Simulation summary

| Crystal | Space group | Case | measured | Theory | Calculated band gap [eV] |
|---|---|---|---|---|---|
| demicheleite-(Br) (BiSBr) | Pnma | on the r2SCAN+rVV10 structure | band gap 1.88 eV (SbSI type) | TASK | 2.98 |
| phenacite-type Li2O4W | - | - | optical gap 3.5 eV (indirect allowed Tauc fit, UV-Vis Kubelka-Munk Tauc plot) | revPBE | 5.15 |